Calculated properties

With HSE03, we obtain for Ru$_{3}$RhPt$_{2}$(11$\bar{2}$0) (space group P3m1) (slab thickness = 6.8 Å) an electron work function of 4.75 eV.
With TASK, we obtain for Ru$_{2}$Ir$_{3}$Zn (space group P4/mmm) a calculated E$_{g}$ of 0.00 eV.
With PBEsol+D3(BJ), we obtain for Mg$_{3}$ZnIn(1 1 0) (space group C2/m) (slab thickness = 8.1 Å) (remark: doubtful) an average DOS within approximately ±0.2 eV of the Fermi level of 0.352 states/eV per atom.
With HISS, we obtain for Ga$_{4}$GeSb$_{2}$Te(1 0 0) (space group I$\bar{4}$2m) (slab thickness = 12.1 Å) an E$_{vac}$ − E$_{VBM}$ of 4.69 eV.
Calculations on Ir5Pd (space group P-3m1) with DFT-r2SCAN yield an average DOS within approximately ±0.4 eV of the Fermi level of 1.013 states/eV per atom.
Calculations on Pt$_{2}$Cu$_{3}$Al$_{2}$(11$\bar{2}$0) (space group R3m) (slab thickness = 6.9 Å) with PET-OMAD-S (machine-learned potential) yield an E$_{surf}$ of 1.70 J/m2.
With vdW-DF, we obtain for Sc$_{3}$HfCu$_{2}$(1 1 0) (space group P4/mmm) (slab thickness = 9.0 Å) (remark: doubtful: it includes the strain energy of another functional's geometry) an E$_{surf}$ of 1.40 J/m2.
With DFT-PBEsol, we obtain for Ti9InAl2 (space group P4/mmm) an average DOS within approximately ±0.4 eV of the Fermi level of 1.181 states/eV per atom.